Compound & Symmetry & Case & Functional & Remark & Result \\
\hline
m-HfO$_{2}$ (P21/c) with Si on 12.5% of cation sites, dopants filling adjacent cation planes in turn normal to the polar-phase b axis & - & supercell of Hf$_{28}$Si$_{4}$O$_{64}$, σ$_{ij}$ = 0 for all components & r2SCAN+rVV10 & the monoclinic phase is strongly distorted & monoclinic angle 98.2 degrees; volume per cation 33.40 Å³ \\
a-SiO$_{2}$ with a surface OH coverage of 4.1 per nm² & - & reaction C3H9Si* + H2 → C3H10Si + H* at a full inhibitor layer of hexamethyldisilazane (bound by SiMe3(NHSiMe3) + H* → SiC3H9* + SiC3H11N; 2.8 per nm²), 1.45 nm² supercell, gas pressure 10 Pa & transition-state theory on rev-vdW-DF2//r2SCAN+rVV10 & r2SCAN+rVV10 missed its lab check on layers' densities and losses; one patch of a glass that a learned potential made; the loss may only thin the layer; the slab has a lower form & log10(net TOF / s⁻¹) at 150 °C, without competing reactions -25.9; log10(net TOF / s⁻¹) at 250 °C, without competing reactions -20.4; log10(net TOF / s⁻¹) at 350 °C, without competing reactions -16.6; log10(net TOF / s⁻¹) at 450 °C, without competing reactions -13.9 \\
a-Al$_{2}$O$_{3}$ with a surface OH coverage of 7.2 per nm² & - & reaction O-H* + Mo(NMe2)4 → O-Mo(NMe2)3* + HNMe2 (Mo(NMe2)4 = tetrakis(dimethylamido)molybdenum) at a full inhibitor layer of aniline (bound by aniline + OH* → C6H6N* + H2O; 4.5 per nm²), 1.11 nm² supercell, gas pressure 10 Pa & transition-state theory on r2SCAN+rVV10 & not checked against measurements; from a constrained structure, not a true saddle; its electronic state is in doubt; one patch of a glass that a learned potential made; other bonds change too; the final products' energy is unknown; the slab has a lower form; with estimated vibrations & log10(net TOF / s⁻¹) at 150 °C, without competing reactions -128.4; log10(net TOF / s⁻¹) at 250 °C, without competing reactions -104.9; log10(net TOF / s⁻¹) at 350 °C, without competing reactions -88.9 \\
the gas-phase reaction ZrCl(OMe)3 → ZrCl(OMe)2 + OMe & - & - & a collision-limit estimate on r2SCAN-D4//PBE0-D3(BJ) & not checked against measurements & upper bound on log10(k∞/s⁻¹) at 200 °C -29.8; upper bound on log10(k∞/s⁻¹) at 300 °C -21.1; upper bound on log10(k∞/s⁻¹) at 400 °C -14.9 \\
the gas-phase dissociative electron attachment e⁻ + RuCpH(CO) → RuCpH⁻ + CO & - & - & ωB97M-V//ωB97X-D3(BJ) & not checked against measurements; far from the other functionals; a ground state's spin is unsure & thermochemical threshold E$_{th}$(0 K) 1.41 eV \\
ZrN & Fm-3m & free-standing 1.72 nm thick (111) film, 13 atomic layers, both faces Zr-terminated, 300 K, current along [10-1] & r2SCAN & not checked against measurements; magnetic here, unlike the bulk, perhaps spuriously; functionals differ widely on its moments & ballistic Landauer conductance per width 13.9 G₀/nm; ballistic conductance per unit area 0.625 ×10¹⁵ S/m²; ballistic conductance per unit area normalised by its bulk value 0.554; electrical conductivity normalized to the bulk value for the same constant relaxation time 0.272; percentage of ballistic conductance carried by majority-spin electrons 44 % \\
bare Ru(0001) slab & - & reaction [C2H3O2]* + Ru(EtCp)2 → EtCp* + [C2H3O2]Ru(EtCp)* (Ru(EtCp)2 = bis(ethylcyclopentadienyl)ruthenium) at a full inhibitor layer of acetic acid (bound by AcOH → C2H3O2* + ½ H2; 7.6 per nm²), 1.57 nm² periodic slab model & r2SCAN+rVV10 & not checked against measurements; from a constrained structure, not a true saddle & transition-state energy referenced to the reactants at infinite separation 7.72 eV; reaction barrier from the adsorbed state 8.25 eV \\
an O vacancy with added H near the interface of amorphous Al2O3 on bixbyite In2O3(001) & - & 4.7 Å into the bixbyite In2O3 from interface 1 & HSE06 & one site in one model; a metastable level; the passivant doesn't stay bonded at the defect; this method missed its lab check & +2/+1 transition level above the VBM of bixbyite In$_{2}$O$_{3}$ 1.49 eV \\